Calculated properties

With r2SCAN+U, we obtain for Ra2CeTaO6 [C2/m] a site moments (Ce) of 0.93 μB.
Calculations on C28H30N4NiO8 [P-1] with r2SCAN+rVV10 yield a site moments (Ni) of 1.66 μB.
Calculations on Bi2AuPuO8 [P-1] with r2SCAN+U yield a site moments (Pu) of 1.01 μB.
Calculations on LaCrSi3 [P63/mmc] with r2SCAN meta-GGA yield a site moments (La) of -0.07 μB, a site moments (Cr) of 2.06 μB and a site moments (Si) of -0.06 μB.